BaHgO2 [R-3m] / DFT (r2SCAN) / rms atomic displacement of barium per Cartesian direction at 298 K: 0.118 Å / rms atomic displacement of mercury per Cartesian direction at 298 K: 0.129 Å / rms atomic displacement of oxygen per Cartesian direction at 298 K: 0.136 Å
pyrochlore Ti2Tb2O7 / DFT (r2SCAN) / rms atomic displacement of terbium per Cartesian direction at 298 K: 0.113 Å / rms atomic displacement of titanium per Cartesian direction at 298 K: 0.106 Å / rms atomic displacement of oxygen per Cartesian direction at 298 K: 0.076 Å
Co2BaSi2O7 [C2/c] / r2SCAN+U / rms atomic displacement of barium per Cartesian direction at 298 K: 0.098 Å / rms atomic displacement of cobalt per Cartesian direction at 298 K: 0.089 Å / rms atomic displacement of silicon per Cartesian direction at 298 K: 0.077 Å / rms atomic displacement of oxygen per Cartesian direction at 298 K: 0.104 Å
chalcopyrite BeSiAs2 / DFT (r2SCAN) / rms atomic displacement of beryllium per Cartesian direction at 298 K: 0.091 Å / rms atomic displacement of silicon per Cartesian direction at 298 K: 0.076 Å / rms atomic displacement of arsenic per Cartesian direction at 298 K: 0.075 Å
Zr3Li14K2O14 [Immm] / DFT (r2SCAN) / rms atomic displacement of potassium per Cartesian direction at 298 K: 0.156 Å / rms atomic displacement of lithium per Cartesian direction at 298 K: 0.106 Å / rms atomic displacement of zirconium per Cartesian direction at 298 K: 0.063 Å / rms atomic displacement of oxygen per Cartesian direction at 298 K: 0.083 Å
Ti2Ni-type PdMg2 / DFT (r2SCAN) / rms atomic displacement of magnesium per Cartesian direction at 298 K: 0.105 Å / rms atomic displacement of palladium per Cartesian direction at 298 K: 0.099 Å
SnMgCu2Te4 [P-42m] / r2SCAN+rVV10 / rms atomic displacement of copper per Cartesian direction at 298 K: 0.140 Å / rms atomic displacement of magnesium per Cartesian direction at 298 K: 0.132 Å / rms atomic displacement of tin per Cartesian direction at 298 K: 0.113 Å / rms atomic displacement of tellurium per Cartesian direction at 298 K: 0.116 Å
beta-CuNa2P2O7 / DFT (r2SCAN) / rms atomic displacement of sodium per Cartesian direction at 298 K: 0.116 Å / rms atomic displacement of copper per Cartesian direction at 298 K: 0.101 Å / rms atomic displacement of phosphorus per Cartesian direction at 298 K: 0.085 Å / rms atomic displacement of oxygen per Cartesian direction at 298 K: 0.113 Å
CrLaOS2 [Pnma] / DFT (r2SCAN) / rms atomic displacement of lanthanum per Cartesian direction at 298 K: 0.074 Å / rms atomic displacement of chromium per Cartesian direction at 298 K: 0.070 Å / rms atomic displacement of oxygen per Cartesian direction at 298 K: 0.079 Å / rms atomic displacement of sulfur per Cartesian direction at 298 K: 0.079 Å
ZrSeS [P21/m] / r2SCAN+rVV10 / rms atomic displacement of zirconium per Cartesian direction at 298 K: 0.098 Å / rms atomic displacement of selenium per Cartesian direction at 298 K: 0.091 Å / rms atomic displacement of sulfur per Cartesian direction at 298 K: 0.091 Å
MgNb2O6 [P21/c] / DFT (r2SCAN) / rms atomic displacement of magnesium per Cartesian direction at 298 K: 0.083 Å / rms atomic displacement of niobium per Cartesian direction at 298 K: 0.066 Å / rms atomic displacement of oxygen per Cartesian direction at 298 K: 0.078 Å
USr2Cs3Se6 [C2/m] / r2SCAN+rVV10 / rms atomic displacement of cesium per Cartesian direction at 298 K: 0.147 Å / rms atomic displacement of strontium per Cartesian direction at 298 K: 0.110 Å / rms atomic displacement of uranium per Cartesian direction at 298 K: 0.089 Å / rms atomic displacement of selenium per Cartesian direction at 298 K: 0.111 Å
sulvanite-type NbCu3Se4 / DFT (r2SCAN) / rms atomic displacement of copper per Cartesian direction at 298 K: 0.119 Å / rms atomic displacement of niobium per Cartesian direction at 298 K: 0.080 Å / rms atomic displacement of selenium per Cartesian direction at 298 K: 0.100 Å
O3-NaScO2 [R-3m] / DFT (r2SCAN) / rms atomic displacement of sodium per Cartesian direction at 298 K: 0.094 Å / rms atomic displacement of scandium per Cartesian direction at 298 K: 0.063 Å / rms atomic displacement of oxygen per Cartesian direction at 298 K: 0.070 Å
HoRbSe2 [R-3m] / r2SCAN+rVV10 / rms atomic displacement of rubidium per Cartesian direction at 298 K: 0.126 Å / rms atomic displacement of holmium per Cartesian direction at 298 K: 0.091 Å / rms atomic displacement of selenium per Cartesian direction at 298 K: 0.094 Å
Ag3PdSc3O8 [C2/m] / DFT (r2SCAN) / rms atomic displacement of silver per Cartesian direction at 298 K: 0.125 Å / rms atomic displacement of palladium per Cartesian direction at 298 K: 0.073 Å / rms atomic displacement of scandium per Cartesian direction at 298 K: 0.089 Å / rms atomic displacement of oxygen per Cartesian direction at 298 K: 0.089 Å
K2MoO9P2 [C2/c] / DFT (r2SCAN) / rms atomic displacement of potassium per Cartesian direction at 298 K: 0.150 Å / rms atomic displacement of molybdenum per Cartesian direction at 298 K: 0.103 Å / rms atomic displacement of phosphorus per Cartesian direction at 298 K: 0.105 Å / rms atomic displacement of oxygen per Cartesian direction at 298 K: 0.133 Å
NiY6Si2S14 [P3] / DFT (r2SCAN) / rms atomic displacement of yttrium per Cartesian direction at 298 K: 0.088 Å / rms atomic displacement of nickel per Cartesian direction at 298 K: 0.095 Å / rms atomic displacement of silicon per Cartesian direction at 298 K: 0.079 Å / rms atomic displacement of sulfur per Cartesian direction at 298 K: 0.088 Å
Co3GaAl2 [P4/mmm] / DFT (r2SCAN) / rms atomic displacement of cobalt per Cartesian direction at 298 K: 0.060 Å / rms atomic displacement of gallium per Cartesian direction at 298 K: 0.061 Å / rms atomic displacement of aluminum per Cartesian direction at 298 K: 0.062 Å
In2AuCuTe4 [I-42m] / r2SCAN+rVV10 / rms atomic displacement of copper per Cartesian direction at 298 K: 0.149 Å / rms atomic displacement of gold per Cartesian direction at 298 K: 0.207 Å / rms atomic displacement of indium per Cartesian direction at 298 K: 0.127 Å / rms atomic displacement of tellurium per Cartesian direction at 298 K: 0.124 Å
MgAl(HPO4)(PO4)·2H2O [P21] / DFT (r2SCAN) / rms atomic displacement of magnesium per Cartesian direction at 298 K: 0.089 Å / rms atomic displacement of aluminum per Cartesian direction at 298 K: 0.082 Å / rms atomic displacement of hydrogen per Cartesian direction at 298 K: 0.182 Å / rms atomic displacement of phosphorus per Cartesian direction at 298 K: 0.079 Å / rms atomic displacement of oxygen per Cartesian direction at 298 K: 0.111 Å
Nd3Au3Bi4 [I-43d] / r2SCAN+rVV10 / rms atomic displacement of neodymium per Cartesian direction at 298 K: 0.093 Å / rms atomic displacement of gold per Cartesian direction at 298 K: 0.100 Å / rms atomic displacement of bismuth per Cartesian direction at 298 K: 0.087 Å
Na2Ti2As2O [I4/mmm] / DFT (r2SCAN) / rms atomic displacement of sodium per Cartesian direction at 298 K: 0.127 Å / rms atomic displacement of titanium per Cartesian direction at 298 K: 0.084 Å / rms atomic displacement of arsenic per Cartesian direction at 298 K: 0.085 Å / rms atomic displacement of oxygen per Cartesian direction at 298 K: 0.092 Å
Sr2PbF6 [Immm] / DFT (r2SCAN) / rms atomic displacement of strontium per Cartesian direction at 298 K: 0.085 Å / rms atomic displacement of lead per Cartesian direction at 298 K: 0.091 Å / rms atomic displacement of fluorine per Cartesian direction at 298 K: 0.109 Å
Ba6Ni5O15 [R32] / r2SCAN+U / rms atomic displacement of barium per Cartesian direction at 298 K: 0.084 Å / rms atomic displacement of nickel per Cartesian direction at 298 K: 0.070 Å / rms atomic displacement of oxygen per Cartesian direction at 298 K: 0.088 Å
Tb3Si2S8I [C2/c] / DFT (r2SCAN) / rms atomic displacement of terbium per Cartesian direction at 298 K: 0.101 Å / rms atomic displacement of silicon per Cartesian direction at 298 K: 0.088 Å / rms atomic displacement of sulfur per Cartesian direction at 298 K: 0.100 Å / rms atomic displacement of iodine per Cartesian direction at 298 K: 0.131 Å
In2PbS4 [Pnma] / DFT (r2SCAN) / rms atomic displacement of lead per Cartesian direction at 298 K: 0.138 Å / rms atomic displacement of indium per Cartesian direction at 298 K: 0.103 Å / rms atomic displacement of sulfur per Cartesian direction at 298 K: 0.099 Å
MgNiGe [Pnma] / DFT (r2SCAN) / rms atomic displacement of magnesium per Cartesian direction at 298 K: 0.100 Å / rms atomic displacement of nickel per Cartesian direction at 298 K: 0.090 Å / rms atomic displacement of germanium per Cartesian direction at 298 K: 0.083 Å
CrNiF6 [R-3] / r2SCAN+U / rms atomic displacement of nickel per Cartesian direction at 298 K: 0.080 Å / rms atomic displacement of chromium per Cartesian direction at 298 K: 0.073 Å / rms atomic displacement of fluorine per Cartesian direction at 298 K: 0.105 Å
Bi2Si3O9 [P63/m] / DFT (r2SCAN) / rms atomic displacement of bismuth per Cartesian direction at 298 K: 0.081 Å / rms atomic displacement of silicon per Cartesian direction at 298 K: 0.072 Å / rms atomic displacement of oxygen per Cartesian direction at 298 K: 0.102 Å
OsLa3O7 [Cmcm] / DFT (r2SCAN) / rms atomic displacement of lanthanum per Cartesian direction at 298 K: 0.081 Å / rms atomic displacement of osmium per Cartesian direction at 298 K: 0.056 Å / rms atomic displacement of oxygen per Cartesian direction at 298 K: 0.096 Å
Fe2As [P4/nmm] / DFT (r2SCAN) / rms atomic displacement of iron per Cartesian direction at 298 K: 0.093 Å / rms atomic displacement of arsenic per Cartesian direction at 298 K: 0.084 Å